First-principles data

| Formula | Space group | Case | Functional | Remark | Result |
|---|---|---|---|---|---|
| SnGe2SeTe2 | No. 156 | - | PET-MAD-S 1.6 (machine-learned potential) | - | atomic volume 28.3 Å3/atom |
| RuSeTe | No. 31 | (1 0 0) facet, 9.9 Å film | PBE | - | IP 4.88 eV |
| Nb3W | Fm-3m | In substituting for W, 1 in 8 | PBE | - | lattice parameter a 6.559 angstrom; average nearest-neighbor distance at the 8-coordinate dopant site 2.902 angstrom; lattice volume change on a per-atom basis 0.881 % |
| FeCrNb2 | No. 123 | (1 1 0) facet, 8.6 Å film | MACE-MPA-0 (machine-learned potential) | - | surface energy per unit area 2.10 J m-2 |
| GaAl2As3 | Imm2 | - | SCAN | - | computed direct gap Eg,dir 1.865 eV |
| Zr2CN | R-3m | Ta substituting for Zr, 1 in 14 | PBEsol | - | lattice parameter a 3.251 angstrom; length of lattice vector c 15.95 angstrom; average nearest-neighbor distance at the 6-coordinate dopant site 2.248 angstrom; lattice volume change on a per-atom basis -1.072 % |
| GeSe | Pnma | neutral Se vacancy, under +2% of biaxial strain in the (100) plane, 32-atom cell, Se-rich | PET-OMat-S (machine-learned potential) | doubtful: it includes the strain energy of another functional's geometry | E_form 2.27 eV |
| Ti4CN3 | R-3m | O substituting for N (site 2 of 2), 16.7% O | r²SCAN | - | DOS near EF (about ±0.4 eV) 0.419 states/eV per atom |